transition-state theory on rev-vdW-DF2//r²SCAN+rVV10 predicts that the reaction Ru(C6H6)(chd·H)* + H2 → RuH(C6H6)(chd·H)* + H* (with that H on an atom that held the fragment, and then RuC12H16 leaves to the gas) on amorphous SiO2 with 4.1 OH per nm², carrying the product of O-H* + Ru(C6H6)(chd) → O-Ru(C6H6)(chd·H)* (supercell area 1.45 nm², p_gas = 10 Pa) (remark: not checked against measurements; a lower path may exist; an upper limit; one patch of a glass that a learned potential made; the precursor's own reaction is doubtful; the reference surface relaxed to a lower form; the slab has a lower form; with estimated vibrations) has a log10 of the site-normalised net rate (s⁻¹) at 150 °C, parallel reactions not considered of -5.5, a log10 of the site-normalised net rate (s⁻¹) at 250 °C, parallel reactions not considered of -3.7, a log10 of the site-normalised net rate (s⁻¹) at 350 °C, parallel reactions not considered of -2.5 and a log10 of the site-normalised net rate (s⁻¹) at 450 °C, parallel reactions not considered of -1.6.